{"formula": "FeZr₃(001) surface", "sg": "No. 12", "case": "terminated by Zr over Fe", "xc": "r2SCAN", "magnetization integrated within the sphere around each topmost Fe atom [Bohr magnetons]": 1.36}
{"formula": "GaCr₃(111) surface", "sg": "No. 223", "case": "terminated by half a plane of Ga over 3 Cr", "xc": "r2SCAN", "magnetization integrated within the sphere around each topmost Cr atom [Bohr magnetons]": 3.52}
{"formula": "C15 Zn₂Hf(110) surface", "sg": "No. 227", "case": "terminated by half a plane of Zn over HfZn", "xc": "r2SCAN", "magnetization integrated within the sphere around each topmost Hf atom [Bohr magnetons]": 0.50}
{"formula": "In₆Sc₅Y(011) surface", "sg": "No. 71", "case": "terminated by half a plane of Y over In", "xc": "r2SCAN", "magnetization integrated within the sphere around each topmost Sc atom [Bohr magnetons]": 0.47}
{"formula": "YbPtSb", "sg": "F-43m", "case": "(110) surface, ending in YbPtSb over YbPtSb", "xc": "r2SCAN", "magnetization integrated within the sphere around each topmost Yb atom [Bohr magnetons]": 0.29}
{"formula": "Ni₅O₈(100) surface", "sg": "No. 12", "case": "terminated by Ni over 4 O", "xc": "r2SCAN+U", "magnetization integrated within the sphere around each topmost Ni atom [Bohr magnetons]": 1.51}
{"formula": "MnYGe(101) surface", "sg": "No. 62", "case": "terminated by YGe over Y", "xc": "r2SCAN", "magnetization integrated within the sphere around each topmost Mn atom [Bohr magnetons]": 3.92}
{"formula": "Mn₃As(110) surface", "sg": "No. 63", "case": "terminated by Mn over As", "xc": "r2SCAN", "magnetization integrated within the sphere around each topmost Mn atom [Bohr magnetons]": 4.15}
{"formula": "RuBiCaO₆(0001) surface", "sg": "No. 163", "case": "terminated by half a plane of Ca over 3 O", "xc": "r2SCAN", "magnetization integrated within the sphere around each topmost Ru atom [Bohr magnetons]": 1.30}
{"formula": "orthorhombic CoSe₂(120) surface", "sg": "No. 58", "case": "terminated by half a plane of Co over 2 Se", "xc": "r2SCAN", "magnetization integrated within the sphere around each topmost Co atom [Bohr magnetons]": 0.31}
{"formula": "NiB₄O₇(010) surface", "sg": "No. 63", "case": "terminated by O over 2 B (out of B₂O₄), Ni, 4 O (out of B₂O₄) and 2 O", "xc": "r2SCAN+U", "magnetization integrated within the sphere around each topmost Ni atom [Bohr magnetons]": 1.70}
{"formula": "Cr₂C(010) surface", "sg": "No. 60", "case": "terminated by C over 2 Cr", "xc": "r2SCAN", "magnetization integrated within the sphere around each topmost Cr atom [Bohr magnetons]": 2.15}
{"formula": "AlGdO₃(110) surface", "sg": "No. 74", "case": "terminated by half a plane of GdO over O", "xc": "r2SCAN", "magnetization integrated within the sphere around each topmost Gd atom [Bohr magnetons]": 6.79}
{"formula": "RuCo(101) surface", "sg": "No. 51", "case": "terminated by Co over Ru", "xc": "r2SCAN", "magnetization integrated within the sphere around each topmost Co atom [Bohr magnetons]": 2.00, "magnetization integrated within the sphere around each topmost Ru atom [Bohr magnetons]": 0.84}
{"formula": "CoBaO₂(01-11) surface", "sg": "No. 152", "case": "terminated by half a plane of O over half a plane of Ba, half a plane of O and Co", "xc": "r2SCAN+U", "magnetization integrated within the sphere around each topmost Co atom [Bohr magnetons]": 2.31}
{"formula": "gamma-MoCuO₄(001) surface", "case": "terminated by O over O, Cu, O, O, Mo, Cu, O, O, Mo, 2 O, O and O", "xc": "r2SCAN", "magnetization integrated within the sphere around each topmost Cu atom [Bohr magnetons]": 0.65}